## interstitial H in the near-interface region of the SiO2/GaN(1-100) system, host a-SiO2, depth from interface 2: 2.9 Å, bonded neighbors: 1 O at q = +1, 2 Ga at q = -1
HSE results
remark: one site in one model
total spin moment in charge state 0: 1 μB
net atomic charge on the H atom from IAO population analysis, charge state 0: 0.01 e
largest atomic Hirshfeld spin population, on H, charge state 0: 0.88 μB

## C_Si near the interface of SiO2 with the polar (0001) and (000-1) faces of 4H-SiC, 5.2 Å inside the a-SiO2 layer, measured from interface 2 with the C-face (000-1) of 4H-SiC, site bonded to 4 O atoms
HSE results
remark: one site in one model
total spin moment in charge state 0: 0.00 μB
minimum bond length at the C atom (C–O bond), charge state 0: 1.371 Å
net atomic charge on the C atom from IAO population analysis, charge state 0: 0.83 e

## As vacancy near the heterointerface of In0.5Ga0.5As grown pseudomorphically on InP(001), 3.7 Å into In0.5Ga0.5As from interface no. 1, site having 2 Ga and 2 In atoms as bonding partners
HSE results
remark: one site in one model
total spin moment in charge state -2: 1 μB
shortest interatomic distance across the vacant site, Ga-In, for charge state q = -2: 2.75 Å
largest atomic Hirshfeld spin population, on Ga, charge state -2: 0.18 μB

## interstitial-type O defect near the boundary of non-crystalline HfO2 on non-crystalline In2O3, defect bonded to 1 Hf and 2 In at q = +2 and to 2 Hf and 2 In at q = -2, located in amorphous In2O3 1.0 Å from interface 1
HSE results
remark: one site in one model; the defect moves or rebonds away from this site
total spin moment in charge state 0: 0.00 μB
minimum bond length at the O atom (O–Hf bond), charge state 0: 2.004 Å
net atomic charge on the O atom from IAO population analysis, charge state 0: -0.80 e

## O on N's site with added H near the interface of Al2SiO5 on GaN(0001), Al2SiO5/GaN interface 1, gallium-polar (0001) orientation of the GaN, 4.1 Å into the GaN
HSE results
remark: one site in one model
total spin moment in charge state 0: 0.00 μB

## interstitial O defect in the near-interface region of an amorphous Al2O3/monolayer MoS2 stack, 0.2 Å into the monolayer MoS2 from interface 1, bonded to 1 S at charge 0, bonded to 1 Al + 1 S at charge -2
HSE06+D3(BJ) results
remark: one site in one model; the defect moves or rebonds away from this site
total spin moment in charge state 0: 0.00 μB
minimum bond length at the O atom (O–S bond), charge state 0: 1.476 Å
net atomic charge on the O atom from IAO population analysis, charge state 0: -0.84 e

## an O vacancy near the interface of amorphous Y2O3 on amorphous SiO2, 2.7 Å into the amorphous Y2O3 from interface 1, at a site bonded to 4 Y
HSE results
remark: one site in one model
total spin moment in charge state -2: 0.00 μB
minimum Y–Y distance across the vacancy (q = -2): 3.62 Å

## interstitial H in the near-interface region of a pseudomorphic In0.5Ga0.5P/GaAs(001) heterostructure, 4.2 Å from interface 1 toward the GaAs bulk, bonded to 1 As and 1 Ga when q = +1, to 1 Ga when q = -1
HSE results
remark: one site in one model
total spin moment in charge state 0: 1 μB
minimum bond length at the H atom (H–Ga bond), charge state 0: 1.673 Å
net atomic charge on the H atom from IAO population analysis, charge state 0: -0.07 e
largest atomic Hirshfeld spin population, on As, charge state 0: 0.33 μB

## Te on Si's site near the interface of pseudomorphic Si0.75Ge0.25 on Si(001), 2.0 Å into Si from interface 1, 4-fold Si-coordinated site
HSE results
remark: one site in one model
total spin moment in charge state +1: 1 μB
minimum bond length at the Te atom (Te–Si bond), charge state +1: 2.635 Å
net atomic charge on the Te atom from IAO population analysis, charge state +1: 0.30 e
largest atomic Hirshfeld spin population, on Si, charge state +1: 0.10 μB

## oxygen-vacancy–fluorine complex near the interface of Al2O3-capped GaN(0001), 1.1 Å deep in a-Al2O3 on Ga-face GaN (0001), interface 1
HSE results
remark: one site in one model
total spin moment in charge state 0: 1 μB
minimum bond length at the F atom (F–Al bond), charge state 0: 1.730 Å
net atomic charge on the F atom from IAO population analysis, charge state 0: -0.48 e
largest atomic Hirshfeld spin population, on Ga, charge state 0: 0.44 μB

## a Si vacancy near the interface of Si2N2O on Si(001), 5.0 Å into the Si from interface 2, at a site bonded to 4 Si
HSE results
remark: one site in one model; its rebonding leaves an atom further out short of a bond
total spin moment in charge state +2: 0.00 μB
minimum Si–Si distance across the vacancy (q = +2): 2.39 Å

## carbon substituting for oxygen together with added hydrogen near the amorphous SiO2/amorphous InGaZnO4 interface, z = 6.7 Å into amorphous InGaZnO4, with z = 0 at interface 2
HSE results
remark: one site in one model; the passivant doesn't stay bonded at the defect
total spin moment in charge state +5: 0.00 μB

## a Ge dangling bond (backed by two Si and one Ge) with N in place of the Ge near the interface of SiO2 on relaxed Si0.5Ge0.5(001), 1.4 Å into the Si0.5Ge0.5 from interface 1
HSE results
remark: one site in one model
total spin moment in charge state -2: 0.00 μB
minimum bond length at the N atom (N–Si bond), charge state -2: 1.659 Å
net atomic charge on the N atom from IAO population analysis, charge state -2: -1.09 e

## interstitial-type O defect near the boundary of non-crystalline Al2O3 on non-crystalline InGaZnO4, 4.1 Å into the amorphous InGaZnO4 from interface 2, bonded to 1 Ga + 1 O + 1 Zn at charge 0, bonded to 1 Al + 2 In + 1 Zn at charge -2
HSE results
remark: one site in one model; its depth differs with its charge
total spin moment in charge state -2: 0.00 μB
minimum bond length at the O atom (O–Al bond), charge state -2: 1.901 Å
net atomic charge on the O atom from IAO population analysis, charge state -2: -0.98 e

## Ga DB (3 N back-bonds) with Mg on the Ga site, Si3N4 on polar GaN, near-interface, Si3N4/GaN interface 1, gallium-polar (0001) orientation of the GaN, 0.6 Å into the GaN
HSE results
remark: one site in one model
total spin moment in charge state 0: 0.00 μB
minimum bond length at the Mg atom (Mg–N bond), charge state 0: 1.988 Å
net atomic charge on the Mg atom from IAO population analysis, charge state 0: 1.62 e

## H_i in the interfacial region of HfSiO4 on Si(001), 0.2 Å into the amorphous HfSiO4 from interface 1, the upper (001) face of Si against HfSiO4, bonded to 1 Hf + 1 Si at charge +1, bonded to 1 Si at charge -1
HSE results
remark: one site in one model
total spin moment in charge state -1: 0.00 μB
minimum bond length at the H atom (H–Si bond), charge state -1: 1.496 Å
net atomic charge on the H atom from IAO population analysis, charge state -1: -0.16 e

## interstitial-type O defect near the boundary of non-crystalline Al2O3 on non-crystalline In3GaZn2O8, depth 1.4 Å in a-Al2O3 from interface 2, q = +2: 1 Al and 2 O neighbours, q = -2: 3 Al and 1 In neighbours
HSE results
remark: one site in one model
total spin moment in charge state +2: 0.00 μB
shortest bond distance from the O atom, to a neighboring O, charge state +2: 1.381 Å
net atomic charge on the O atom from IAO population analysis, charge state +2: -0.03 e

## O_i near the interfaces of the Hf0.5Zr0.5O2/SiO2/Si(001) stack, 1.9 Å into the amorphous Hf0.5Zr0.5O2 from interface 2, the first interface of SiO2 with Hf0.5Zr0.5O2, bonded to 2 Hf + 1 O at charge 0, bonded to 2 Hf + 1 Zr at charge -2
HSE results
remark: one site in one model
total spin moment in charge state -2: 0.00 μB
minimum bond length at the O atom (O–Hf bond), charge state -2: 2.052 Å
net atomic charge on the O atom from IAO population analysis, charge state -2: -0.80 e

## interstitial-type O defect near the boundary of non-crystalline HfO2 on non-crystalline In3GaZn2O8, distance to interface 1 = 5.1 Å, in a-HfO2, local coordination 2 Hf + 1 O at q = 0, 3 Hf at q = -2
HSE results
remark: one site in one model
total spin moment in charge state 0: 0.00 μB
shortest bond distance from the O atom, to a neighboring O, charge state 0: 1.465 Å
net atomic charge on the O atom from IAO population analysis, charge state 0: -0.40 e

## O vacancy with added 2 H near the interface of SiO2 on Si(001) (model 3), z = 0.4 Å into amorphous SiO2, with z = 0 at interface 1
HSE results
remark: one site in one model
total spin moment in charge state +2: 0.00 μB

## lone H atom on freestanding monolayer h-BN hosting a 21.8° tilt boundary of 5–7 rings with homonuclear B–B bonds, at the saddle point for crossing the sheet, with one of the relaxed defect's two inequivalent sides defined as upper
rev-vdW-DF2 on r2SCAN+rVV10 geometries results
M_tot (spin): 1 μB

## interstitial O near the interface of orthorhombic HfO2(100) on amorphous SiO2, 0.5 Å into the amorphous SiO2 from interface 1, bonded to 1 Hf + 1 O at charge +1, bonded to 1 Hf + 1 Si at charge -2
HSE results
remark: one site in one model
total spin moment in charge state +1: 1 μB
shortest bond distance from the O atom, to a neighboring O, charge state +1: 1.308 Å
net atomic charge on the O atom from IAO population analysis, charge state +1: -0.09 e
largest atomic Hirshfeld spin population, on O, charge state +1: 0.63 μB

## single NO molecule on unsupported monolayer h-BN with a naphthalene-shaped ten-atom nanopore whose 8 edge atoms are singly H-passivated, the relaxed defect's two sides differ, and one is called the upper, in its physisorption well on the way out below
rev-vdW-DF2 on r2SCAN+rVV10 geometries results
M_tot (spin): 1 μB

## near-interfacial V_O defect with one S atom added, a-HfO2 on a-InGaZnO4, z = 5.7 Å into amorphous HfO2, with z = 0 at interface 1
HSE results
remark: one site in one model; the passivant doesn't stay bonded at the defect
total spin moment in charge state +6: 0.00 μB
minimum bond length at the S atom (S–O bond), charge state +6: 1.493 Å
net atomic charge on the S atom from IAO population analysis, charge state +6: 1.67 e

## interstitial-type O defect near the boundary of non-crystalline Al2O3 on non-crystalline SiO2, defect bonded to 1 Al and 1 Si at q = +1 and to 1 Al and 1 Si at q = -2, located in amorphous Al2O3 2.6 Å from interface 1
HSE results
remark: one site in one model; the defect moves or rebonds away from this site
total spin moment in charge state +1: 1 μB
minimum bond length at the O atom (O–Si bond), charge state +1: 1.598 Å
net atomic charge on the O atom from IAO population analysis, charge state +1: -0.91 e
largest atomic Hirshfeld spin population, on O, charge state +1: 0.55 μB

## near-interface V_As plus O for Al2O3 on As-terminated GaAs(001), 0.7 Å into the GaAs from its upper (001) interface with Al2O3, arsenic-terminated (interface 1)
HSE results
remark: one site in one model
total spin moment in charge state 0: 1 μB
minimum bond length at the O atom (O–Al bond), charge state 0: 1.717 Å
net atomic charge on the O atom from IAO population analysis, charge state 0: -0.95 e
largest atomic Hirshfeld spin population, on Ga, charge state 0: 0.28 μB

## Mg_Hf defect near the interface between amorphous HfO2 and the amorphous InGaZn4O7 beneath it, within a-HfO2, 0.7 Å beyond interface 1, first shell of 5 O
HSE results
remark: one site in one model
total spin moment in charge state -1: 1 μB
minimum bond length at the Mg atom (Mg–O bond), charge state -1: 1.954 Å
net atomic charge on the Mg atom from IAO population analysis, charge state -1: 1.61 e
largest atomic Hirshfeld spin population, on O, charge state -1: 0.49 μB

## Ga vacancy near the GaN(0001)/HfO2 interface, 3.5 Å into the GaN from interface 1 (Ga-face (0001) GaN against HfO2), site bonded to 4 N
HSE results
remark: one site in one model
total spin moment in charge state -2: 1 μB
minimum N–N distance across the vacancy (q = -2): 3.38 Å
largest atomic Hirshfeld spin population, on N, charge state -2: 0.74 μB

## Si adatom on freestanding monolayer 1T-HfS2
HSE results
remark: such sites, shapes and spins missed their lab check
total spin magnetization for charge state +2: 0.0 μB
nearest-neighbour Si–S distance in charge state +2: 2.35 Å
vertical height of Si above the outermost atomic layer of the monolayer, charge state +2: 1.29 Å
net Bader charge of Si in the +2 charge state: 1.34 e
total spin magnetization for charge state +1: 1 μB
nearest-neighbour Si–S distance in charge state +1: 2.35 Å

## one excess Ag atom in amorphous Si-rich silicon nitride (SiN) hydrogenated to 13 at.% H, charge state q = 0, arithmetic mean over cells
r²SCAN results
remark: the glass is a bond-switching model
total spin moment at the transition state (TS) of the hop: 1 μB
nearest-neighbor distance of Ag at the transition state of migration: 2.06 Å
strain energy of the amorphous host at the migration saddle point: 2.13 eV

## In adatom on freestanding monolayer 1T-ZrSe2
HSE results
remark: such sites, shapes and spins missed their lab check
total spin magnetization for charge state +1: 0.0 μB
nearest-neighbour In–Se distance in charge state +1: 3.05 Å
vertical height of In above the outermost atomic layer of the monolayer, charge state +1: 2.14 Å
net Bader charge of In in the +1 charge state: 0.75 e

## single Br atom on free-standing graphene with a divacancy whose 4 edge carbons are substituted by N, permeation TS
HSE06-D3(BJ) on r2SCAN+rVV10 geometries results
remark: the spin state depends on the k-mesh
M_tot (spin): 1 μB